Computed values

| crystal | case | theory | remark | result |
|---|---|---|---|---|
| clean (110) surface of tungsten | reaction [C2H3O2]* + MoF6 → F* + [C2H3O2]MoF5* at a full inhibitor layer of acetic acid (bound by AcOH → C2H3O2* + ½ H2; 7.4 per nm²), less one molecule per cell,, 1.48 nm² supercell | optB88-vdW//r2SCAN+rVV10 | not checked against measurements; from a constrained structure, not a true saddle; its electronic state is in doubt | transition-state energy relative to the separated reactants 1.26 eV |
| amorphous HfO2 with 6.7 OH per nm² | reaction O-H* + Hf(NMe2)4 → O-Hf(NMe2)3* + HNMe2 (Hf(NMe2)4 = tetrakis(dimethylamido)hafnium) at a full inhibitor layer of CF3COOH (bound by CF3COOH + OH* → C2O2F3* + H2O; 4.2 per nm²), less one molecule per cell,, 1.19 nm² cell | optB88-vdW//r2SCAN+rVV10 | not checked against measurements; from a constrained structure, not a true saddle; one patch of a glass that a learned potential made | transition-state energy relative to the separated reactants -0.62 eV; Ea from the adsorbed state 0.57 eV; ETS(inhibited) − ETS(uninhibited), each at its best site 1.39 eV |
| bare Ru(0001) | reaction HfCl4 → HfCl3* + Cl* at a full inhibitor layer of C6H6 (bound by C6H6 → C6H6*; 2.5 per nm²), 1.57 nm² cell | r2SCAN+rVV10 | not checked against measurements; the inhibitors move aside, over an unknown barrier | transition-state energy relative to the separated reactants 0.06 eV; Ea from the adsorbed state 0.64 eV; ETS(inhibited) − ETS(uninhibited), each at its best site 2.88 eV; energy of the adsorbed products relative to the separated reactants -0.47 eV |
| a-SiC:H with 42 at.% H (modeled as Si40C44H60) | reaction Si-C + HF → Si-F + H-C of one molecule with one Si-C bond, at a representative 1.89 Å Si–C bond, with the attacked Si coordinated by 4 C, and the leaving C by 2 H and 2 Si at 105°, 107° and 115° to that bond | r2SCAN on r2SCAN+rVV10 geometries | barely checked against measurements; the glass is a bond-switching model; probably about 0.2 eV too low, to judge by coupled cluster on molecules; the highest of 2 saddles; a higher saddle may lie on the way | barrier height ΔE‡ relative to the infinitely separated molecule and glass 2.05 eV; barrier to reaction from the molecule's energetically most favourable state beside the bond 2.22 eV |
| wurtzite CoO(0001) with 5.7 bridging OH per nm² (a model of cobalt's native oxide) | reaction Ru(EtCp)2 → C14H17Ru* + H* (by C-H scission, and then H2O leaves to the gas; Ru(EtCp)2 = bis(ethylcyclopentadienyl)ruthenium) at a full inhibitor layer of acetylacetone (enol) (bound by Hacac + OH* → C5H7O2* + H2O; 2.8 per nm²), less one molecule per cell,, 1.40 nm² cell | r2SCAN+rVV10 | not checked against measurements; an unconfirmed saddle | transition-state energy relative to the separated reactants 0.33 eV; Ea from the adsorbed state 1.21 eV; ETS(inhibited) − ETS(uninhibited), each at its best site 0.23 eV |
| methylated amorphous SiO2 (a model of SiOCH), with 2.8 Si-CH3 and 1.4 OH per nm² | reaction O-H* + Ru(tmm)(CO)3 → O-Ru(CO)3(tmm·H)* (Ru(tmm)(CO)3 = tricarbonyl(trimethylenemethane)ruthenium) at a full inhibitor layer of (dimethylamino)dimethyl(octyl)silane (bound by SiMe2(nOct)(NMe2) + H* → SiC10H23* + C2H7N; 0.7 per nm²), 1.45 nm² cell | r2SCAN+rVV10 | not checked against measurements; one patch of a glass that a learned potential made; the slab may have a lower form | transition-state energy relative to the separated reactants 2.09 eV; Ea from the adsorbed state 2.61 eV; ETS(inhibited) − ETS(uninhibited), each at its best site 1.63 eV; energy of the adsorbed products relative to the separated reactants 1.26 eV |
| amorphous SiBCN with 8 at.% H (Si28B24N54C8H10 model) | reaction B-N + HF → B-F + H-N of one molecule with one B-N bond, minimum over the sampled bonds of this type | PBE0-D3(BJ) on r2SCAN+rVV10 geometries | barely checked against measurements; the glass is a bond-switching model; this glass's gap and easiest reactions may be those of defects; probably about 0.2 eV too low, to judge by coupled cluster on molecules; the molecule may have easier ways to react; the attacked bond doesn't fully break | barrier height ΔE‡ relative to the infinitely separated molecule and glass -0.48 eV |
| OH-terminated amorphous TiO2 (4.1 OH nm⁻²) | reaction [C5H5N]H* + Hf(NMe2)4 → [C5H5N]Hf(NMe2)3* + HNMe2 (Hf(NMe2)4 = tetrakis(dimethylamido)hafnium) at a full inhibitor layer of pyridine (bound by pyridine + H* → C5H6N*; 1.4 per nm²), less one molecule per cell,, 1.46 nm² supercell | optB88-vdW//r2SCAN+rVV10 | not checked against measurements; a higher saddle may lie on the way; from a constrained structure, not a true saddle; one patch of a glass that a learned potential made | transition-state energy relative to the separated reactants -1.14 eV; Ea from the adsorbed state 1.12 eV |